Simulation summary

Compound & Space group & Theory & Result \\
\hline
CsTlSnCl6 & F-43m & PBEsol & maximum zone-centre vibrational frequency of the computational cell 296.7 cm^-1 \\
SnGe3O8 & C222, #21 & PBEsol & maximum zone-centre vibrational frequency of the computational cell 806.8 cm^-1; enthalpy of mixing ΔH_mix from the I41/amd end members SnO2 and GeO2 34.34 meV atom⁻¹ \\
TiO2 (titanium dioxide) & P3_221, #154 & PBEsol & maximum zone-centre vibrational frequency of the computational cell 975.1 cm^-1 \\
SnSiC2 & P-4m2 & revPBE & maximum zone-centre vibrational frequency of the computational cell 692.6 cm^-1 \\
HfZr2NbTi4Si8 & Pmm2 & PET-OMat-S (machine-learned potential) & maximum zone-centre vibrational frequency of the computational cell 381.5 cm^-1 \\
ScGaY2N4 & Pm, #6 & r2SCAN & maximum zone-centre vibrational frequency of the computational cell 656.9 cm^-1 \\
Al3GaO6 & R3 & PBEsol & maximum zone-centre vibrational frequency of the computational cell 716.3 cm^-1 \\
Hg4Te3Se & P-43m, #215 & LDA & maximum zone-centre vibrational frequency of the computational cell 173.2 cm^-1; enthalpy of mixing ΔH_mix from the F-43m end members HgSe and HgTe 8.176 meV atom⁻¹ \\
AsI3 (arsenic triiodide) & R-3, #148 & r²SCAN+rVV10 & maximum zone-centre vibrational frequency of the computational cell 203.6 cm^-1 \\
La4AgAuCu2Se8 & P2, #3 & SevenNet-0 (machine-learned potential) & maximum zone-centre vibrational frequency of the computational cell 193.0 cm^-1 \\
SnGe & P6_3mc, #186 & PET-OMat-S (machine-learned potential) & maximum zone-centre vibrational frequency of the computational cell 219.9 cm^-1 \\
K2AgSb & Cmcm, #63 & PBE & maximum zone-centre vibrational frequency of the computational cell 182.0 cm^-1 \\